Task: estimate the HSE06 result for the Ta3Ga2N (001) surface (P4132) (5.2 Å film).
Answer: DOS near E_F (about ±0.2 eV) 0.425 states/eV per atom

Q: What does r²SCAN give for CaMgAu2 (P4/mmm)?
A: The DOS near E_F (about ±0.2 eV) is 0.401 states/eV per atom and the Fermi velocity averaged over the Fermi surface is 8.169 10⁵ m/s.

Task: estimate the PBEsol result for GdRuSi (P4/nmm).
Answer: DOS near E_F (about ±0.2 eV) 0.776 states/eV per atom, spin polarization ratio near the Fermi energy -21.09 % and max. atomic spin moment m_s 6.879 μB

Q: What does PBEsol give for the (100) surface of Co8Pt3 (C2/m) (11.7 Å film)?
A: The DOS near E_F (about ±0.2 eV) is 1.190 states/eV per atom, the spin polarization ratio near the Fermi energy is -68.26 % and the max. atomic spin moment m_s is 2.030 μB.

Task: estimate the WC result for the (10-10) surface of Y3Rh2PdIn3 (P-62m) (12.9 Å film).
Answer: DOS near E_F (about ±0.2 eV) 0.723 states/eV per atom

Q: What does PBEsol give for a thin (010)-oriented layer of CaMg5Sn6 (about 14 Å thick ({110} on the underlying tetragonal axes)) (remark: doubtful)?
A: The DOS near E_F (about ±0.2 eV) is 0.453 states/eV per atom.

Task: estimate the r2SCAN+rVV10 result for the Ta3WMo2 (110) surface (P4/mmm) (9.0 Å film).
Answer: DOS near E_F (about ±0.2 eV) 0.794 states/eV per atom

Task: estimate the PBEsol result for SrMg2Ag2Sn2 (R-3m).
Answer: DOS near E_F (about ±0.2 eV) 0.249 states/eV per atom, shear modulus (VRH average) 26.67 GPa, Young's modulus E in the Hill approximation 67.77 GPa, C11 114.6 GPa, C12 34.85 GPa and C13 21.31 GPa